| compound | symmetry | system | functional | remark | result |
|---|---|---|---|---|---|
| TaN(10$\bar{1}$1) surface reaction Ta(CH$_3$O)(NH$_3$)* → Ta(CH$_3$O)(NH$_2$)* + H* (ε phase, N-terminated slab) | - | - | rev-vdW-DF2 | - | N-H distance in the transition state (breaking bond) 1.32 Å; magnitude of the transition state's imaginary frequency (rigid slab) 1264 cm-1; net Bader charge on the adsorbate in the transition state 0.60 e; zero-point correction to the forward barrier -0.17 eV |
| amorphous In-Ga-Zn-O (In:Ga:Zn = 1:4:1) | - | O atom (bonded to 2 Ga and 1 Zn at 1.83 to 1.99 Å), defect-free, quenched sample 8 | r2SCAN meta-GGA | such values missed their lab check; a learned potential made the glass | quadrupole coupling C_Q of ¹⁷O 4.71 MHz; field-gradient asymmetry η 0.86 |
| p(2×2) buckled-dimer reconstruction of clean Ge(100) | - | band of the C-H stretch of CH2 bonded to C and N (the higher in wavenumber of 2 such; one mode per cell) at the reacting site after the step Hf(NEtMe)4 → Hf(NEtMe)3* + NEtMe*, 1.3 nm² cell | r²SCAN+rVV10 | the product may have lower forms | mean length of the stretching bonds 1.097 Å; Cartesian force constant between the bond's two atoms (along the bond) 28.6 eV/Å² |
| MoSi2 | P6222 | C40 structure, in shear on (0001) along [01-10], other stresses relaxed | r2SCAN meta-GGA | treated as a metal, though r2SCAN gives it a small gap | true shear stress (at 1.4% shear strain) 2.19 GPa; true shear stress (at 3.5% shear strain) 5.46 GPa; true shear stress (at 7% shear strain) 10.8 GPa; true shear stress (at 10.5% shear strain) 15.9 GPa; true shear stress (at 14% shear strain) 20.5 GPa; true shear stress (at 17.5% shear strain) 24.5 GPa |
| SiO$_2$ film on the Si(110) substrate | - | Si atom (bonded to 1 O at 1.62 Å and 3 Si at 2.33 to 2.34 Å; bonded to the added O; 9.0 Å into the Si from the interface) at interstitial O (charge 0; 7.9 Å into the Si from the interface) in a stack | PBEsol ΔSCF on HSE06 geometries | atoms' shifts narrowly missed their lab check; one small model of the interface; the frozen core made Si's shifts 12% too large in test molecules | core-level Si 2p binding-energy shift (relative to the same atom without the defect) 0.52 eV; initial-state part of the Si 2p shift (relative to the same atom without the defect) 0.23 eV; final-state (screening) part of the Si 2p shift (relative to the same atom without the defect) 0.29 eV |
| selenium-doped R3m InGaZnO$_4$ with a dopant concentration of 1.4×10²¹ cm⁻³ (11.1% of the gallium sites) | - | crystal with Ga and Zn in separate layers, periodic array of neutral dopants, at the undoped r2SCAN lattice, site symmetry m, no spin-orbit coupling | TASK on r²SCAN geometries | not checked against measurements; another form is close in energy, and other methods may prefer it | calculated mean energy of the lowest minority-spin impurity band in the gap (above the valence band edge) 0.16 eV; calculated bottom of the lowest minority-spin impurity band in the gap (above the valence band edge) 0.03 eV; calculated top of the lowest minority-spin impurity band in the gap (above the valence band edge) 0.20 eV; filling of the lowest minority-spin impurity band in the gap 100 %; share on Se of the lowest minority-spin impurity band in the gap 15 %; share on Se's neighbors of the lowest minority-spin impurity band in the gap 54 % |
| Ru | P63/mmc | Ti-O pair (Ti on Ru's site and interstitial O), 96-site supercell, 1.83 Å apart, sharing no host neighbours, O beside 3 Ru | RPBE on rescaled r²SCAN geometries | not checked against measurements | binding energy (positive if they attract) 0.984 eV |
| monoclinic zirconium(IV) oxide | P2$_1$/c | Cr substituting for Zr (Cr$_{\mathrm{Zr}}$), charge +1, spin 1/2, about C1 symmetry, nucleus: O with 1 Cr at 1.62 Å and 2 Zr at 2.43 to 2.58 Å, 1.62 Å from the atom with the most spin | HSE06 hybrid DFT | - | isotropic ¹⁷O hyperfine coupling a 14.4 MHz; axial ¹⁷O hyperfine coupling b (A∥ = a + 2b) -8.09 MHz; quadrupole coupling eQVzz/h of ¹⁷O 1.04 MHz; field-gradient asymmetry η 0.87; net spin on the atom (in its Voronoi cell) -0.167 electrons; net s spin on the atom (in its PAW sphere) -0.003 electrons |
| second intermediate in the aqueous cleavage of the Si-O bond of SiF3-OSi(OH)3 (a cluster model of SiO2) by water (helped by acetic acid) | - | 3 further explicit waters, etchant at 1 mol/L, associative path; at this point: adduct | B3LYP-D4/C-PCM | - | Si-O distance (bond to the leaving group) 1.723 Å |
| TiN(111), with a full layer of NH in the places of the next N | - | one impact of a neutral 25 eV Ar atom, incident along the normal, on a line that passes 1.44 Å from H 1.0 Å above the top and 1.54 Å from H 1.0 Å above the top, slab at 0 K, at the moment of the greatest force on the projectile | PBEsol on r²SCAN geometries | not checked against measurements; one trajectory, not a mean | potential energy (relative to the slab at rest and the projectile far away) 15.71 eV |
| amorphous gallium-zinc oxide (2:1 Ga:Zn) | - | O atom (neighbours Ga at 1.99 Å (which has 5 O), Zn at 1.99 Å (4 O), Ga at 2.02 Å (5 O), Zn at 2.13 Å (4 O)), defect-free, quenched sample 4, 1 eV broadening, energy scale calibrated to ZnO's measured peak | r²SCAN with a full core hole | not checked against measurements; a learned potential made the glass | peak cross-section of the O K-edge absorption (1st of 2 peaks) 1.56 Mb; peak cross-section of the O K-edge absorption (2nd of 2 peaks) 0.60 Mb |
| amorphous SiO2 with 4.1 OH per nm² | - | etch step (*O)3Si(OH) + HF(g) + HF(g) → (*O)2SiF(OH) + *OH + HF(g) (HF breaking the Si-O back bond, with a second HF as the proton's relay), at a site where one Si atom starts bonded to O at 1.60, O at 1.63, O at 1.64, O at 1.64 Å, 1.45 nm² cell | RPBE//r²SCAN+rVV10 | r2SCAN+rVV10 missed its lab check on barriers; one patch of a glass that a learned potential made; one site of one small amorphous model; the surface is metastable, as it has a lower form | activation barrier (from the adsorbed state) 1.34 eV |
| reaction Ni(CH2CHCH2)(Cp)* → Ni(cyclo[CCHCHCHCH])(CH2CHCH2)* + H* on Ni-terminated δ-Ni2Si(100) (axes b < a < c) precovered with 2.9 N(CH3)2 per nm² | - | 1.05 nm² cell | optB88-vdW//rev-vdW-DF2 | the same calculation in rev-vdW-DF2 missed its lab check on clean surfaces' barriers; the layer rearranges into a higher form than its reference, and a lower one may exist; it binds differently on the clean surface | energy of the transition state less that on the clean surface, both relative to the gas 1.29 eV |
| loss of H⁺ and H$_2$O from [Bi(C$_2$H$_7$O$_7$P$_2$)(H$_2$O)$_7$]²⁺ to give [Bi(C$_2$H$_6$O$_7$P$_2$)(H$_2$O)$_6$]⁺ in aqueous solution | - | ligand, in any protonation state: 1-hydroxyethane-1,1-diphosphonate | ωB97M-V/C-PCM//B3LYP-D4 with no outer waters and a literature proton hydration energy | the same calculation in ωB97M-V/SMD missed its lab check | pKa at 25 °C -8.5 |
| baddeleyite-type hafnium(IV) oxide | - | Ta–La complex (Ta$_{\mathrm{Hf}}$–La$_{\mathrm{Hf}}$), charge +1, spin 1/2, about C1 symmetry, nucleus: Ta with 7 O at 1.89 to 2.23 Å, part of the defect, 3.91 Å from the atom with the most spin | r²SCAN on HSE06 geometries | - | net spin on the atom (in its Voronoi cell) 0.000 electrons |
| zinc blende AlN with Zn on 25% of the cation sites and Ge on 25% of the cation sites | - | stress-free, one quasi-random Al24Zn12Ge12N48 cell | r²SCAN+rVV10 | not checked against measurements | energy relative to the wurtzite phase 9.0 meV per formula unit |
| InP | F-43m | ordered alloy with Sb on 1 of 8 P sites, neutral In8P7Sb cell of symmetry F-43m, in shear on (111) along [11-2], other stresses relaxed | r2SCAN meta-GGA | - | distance between the In-Sb neighbours that the load stretches most (at 17.5% shear strain) 2.749 Å; distance between the In-Sb neighbours that the load stretches most (at 21% shear strain) 2.760 Å; distance between the In-Sb neighbours that the load stretches most (at 24.5% shear strain) 2.772 Å; distance between the In-Sb neighbours that the load stretches most (at 28% shear strain) 2.787 Å; distance between the In-Sb neighbours that the load stretches most (at 29.8% shear strain) 2.796 Å; distance between the In-Sb neighbours that the load stretches most (at 31.5% shear strain) 2.812 Å |
| gas-phase reaction Co(acac)2 + CH$_3$OH → Co(CH$_3$O)(acac) + Hacac | - | Hacac: acetylacetone (enol), acac: acetylacetonate | r²SCAN-D4//ωB97X-D3(BJ) | the same calculation in ωB97M-V missed its lab check on transition metals' reaction enthalpies | reaction enthalpy at 298 K 109.1 kJ/mol |
| wurtzite aluminium nitride | - | Ru substituting for Al (Ru$_{\mathrm{Al}}$), charge 0, spin 1/2, about C1 symmetry, nucleus: N with 3 Al at 1.84 to 1.88 Å and 1 Ru at 2.02 Å, 2.02 Å from the atom with the most spin, the higher in isotropic coupling's size of 2 such | DD-PBE0 on HSE06 geometries | - | isotropic ¹⁴N hyperfine coupling a 9.73 MHz; axial ¹⁴N hyperfine coupling b (A∥ = a + 2b) 4.49 MHz; quadrupole coupling eQVzz/h of ¹⁴N -0.87 MHz; net spin on the atom (in its Voronoi cell) 0.071 electrons |
| glassy Ga$_2$O$_3$ | - | O vacancy holding one H (charge 0; as H on metal; the missing O was bonded to 3 Ga; nearest metals Ga at 1.9 Å, Ga at 2.1 Å, Ga at 2.1 Å, Ga at 3.1 Å and Ga at 3.6 Å) | HSE06 on r²SCAN geometries | not checked against measurements; a learned potential made the glass; this form is never the stable one in HSE06 | standard deviation of the whole ESR pattern from In, Ga and H hyperfine splittings 179.7 mT; standard deviation of the whole ESR pattern from In, Ga and H hyperfine splittings (without the nucleus that adds most) 13.6 mT; participation ratio of the spin (as a share of a cell of about 180 atoms) 0.021 |
| hexagonal gallium mononitride | - | vacancy–Ge complex (V$_{\mathrm{Ga}}$–Ge$_{\mathrm{Ga}}$), net spin 2 μB at charge 0 and 1 μB at charge -1 | HSE06 hybrid DFT | such barriers missed their lab check, and real ones can be far lower | Marcus capture barrier (electron capture at charge 0) 0.65 eV |
| reaction 5 TiCpCl3(g) + 21 SiH3Cl(g) → Ti5Si3(s) + 5 CpH(g) + 18 SiH2Cl2(g) + 11 H2(g) | - | - | optB88-vdW//rev-vdW-DF2 | this method missed its lab check, putting depositions too far uphill | electronic reaction energy 5.99 eV; reaction free energy with each gas at 1 bar (200 °C) 1.59 eV; reaction free energy with each gas at 1 bar (300 °C) 0.71 eV; reaction free energy with each gas at 1 bar (400 °C) -0.16 eV |
| a free-standing (0001) film of 7 cation layers cut from wurtzite (P63mc) AlN | - | 2×2 cell, with 3 × (OH⁻ added on the positive face and H⁺ added on the negative face), doped with 1 Y for Al per 33 Å² cell, dopants in the middle layers | r²SCAN+rVV10 | not checked against measurements | mean change on doping in the bond vectors of cation layer 7 (counted from the polarization's positive face) 0.01 Å |
| pristine tungsten (110) substrate | - | C atom (bonded to H, 2 C and Mo, and to W of the surface; C-C 1.45 to 1.53 Å, C-Mo 2.32 Å, C-surface W 2.33 Å) of intact adsorbed Mo(C6H6)2, coverage 0.88 per nm² | RPBE ΔSCF on r²SCAN+rVV10 geometries | not checked against measurements; partly dissociated, with a bond stretched by over 18% | core-level C 1s binding-energy shift (relative to C bonded to H, 2 C and Mo in gaseous Mo(C6H6)2, after adding the adsorbate-free surface's work function) -0.90 eV |
| near-interface V_Ga at HfO$_2$/GaN(0001) | - | 3.5 Å into the GaN from interface 1, the Ga face, (0001), of GaN against HfO2, at a site bonded to 4 N | HISS | one site in one model; a broken-symmetry spin state; the same calculation in HSE06 missed its lab check | effective correlation energy U (charge -1) 0.51 eV |
| interstitial B at the coincidence interface of C54 TiSi2(001) with N-terminated wurtzite AlN(000-1) | - | one solute atom per 0.79 nm², matched at 4:9 surface cells, rotated by 0.1°, AlN strained by 2.5% and 1.9%, with a the shortest axis and c the longest | r2SCAN meta-GGA | not checked against measurements; an idealized interface, with no sites tried inside the AlN | segregation energy from an interstitial site in bulk TiSi2 (negative if bound) (most stable site) -1.97 eV |
| amorphous indium-zinc oxide (2:1 In:Zn) | - | In atom (bonded to 6 O; 2.61 Å from the defect) at an O vacancy holding two H (charge +2; as one H on metal and a hydroxyl; the missing O was bonded to 4 In; nearest metals In at 1.9 Å, In at 2.0 Å, In at 2.4 Å, In at 2.6 Å and In at 3.3 Å) | r2SCAN meta-GGA | such values missed their lab check, which had only other elements; a learned potential made the glass; includes a lasting rearrangement of the glass; the sign means little, as η is near 1 | quadrupole coupling C_Q of ¹¹⁵In 185 MHz; field-gradient asymmetry η 0.94 |
| gaseous AlMe2(CH2tBu) | - | name: dimethyl(neopentyl)aluminium | CCSD(T)//ωB97X-D3(BJ) | not checked against measurements; the ion is at best metastable | adiabatic electron affinity 0.06 eV; anion vertical detachment energy 0.80 eV |
| the reaction Si2Cl6* → 2 SiCl3* on Si-terminated TaSi2(10-12) precovered with 6.5 CH3 per nm² | - | 1.53 nm² cell | harmonic transition-state theory on r²SCAN+rVV10//rev-vdW-DF2 | the same calculation in rev-vdW-DF2 missed its lab check on clean surfaces' barriers; the surface itself rearranges; the barrier may be too low, as DFT didn't follow the whole path; may be too fast, as any rise to the separated fragments isn't counted | log10 of the forward rate constant in s⁻¹ (200 °C) -11.5; log10 of the forward rate constant in s⁻¹ (300 °C) -7.0; log10 of the forward rate constant in s⁻¹ (400 °C) -3.8; log10 of the reaction probability per collision from the gas (300 °C, if the layer doesn't block it) -19.4 |
| amorphous In-Ga-Zn-O (In:Ga:Zn = 2:3:1) | - | Ga atom (bonded to 5 O; to 4 O without the defect; 2.60 Å from the defect) at interstitial H (charge +1; as a hydroxyl; nearest metals Ga at 2.6 Å, Ga at 2.6 Å, In at 2.7 Å, Zn at 2.8 Å and Ga at 2.8 Å) | r2SCAN meta-GGA | not checked against measurements; a learned potential made the glass; includes a lasting rearrangement of the glass; without the cell's charged background, about 0.2 eV higher per unit of positive charge; with the core hole its sign may differ | initial-state Ga 1s binding-energy shift (relative to its element's mean in the defect-free film) 0.14 eV; initial-state Ga 1s binding-energy shift (relative to the same atom without the defect) 0.21 eV |
| c-diindium trioxide | - | vacancy–N complex (V$_{\mathrm{In}}$–N$_{\mathrm{O}}$), charge 0, spin 1, on the In site with 6 O at a mean 2.19 Å, about C1 symmetry, nucleus: In with 5 O at 2.12 to 2.16 Å, 3.42 Å from the atom with the most spin | DD-PBE0 on HSE06 geometries | the isotropic part lacks core polarization | isotropic ¹¹⁵In hyperfine coupling a 25.2 MHz; axial ¹¹⁵In hyperfine coupling b (A∥ = a + 2b) 3.24 MHz |
| cleavage of the Si–O bond by H$_3$PO$_4$ in water for the Si(OH)$_2$F-OSi(OH)$_3$ cluster model of SiO$_2$ | - | 4 further explicit waters, etchant at 1 mol/L, associative path | LC-ωPBE-D3(BJ)/SMD//B3LYP-D4 | this method missed its lab check; the change with temperature is unreliable | log10 of the Eyring rate per bond in s⁻¹ (80 °C, 1 mol/L of etchant) 2.1; log10 of the Eyring rate per bond in s⁻¹ (160 °C, 1 mol/L of etchant) 1.7 |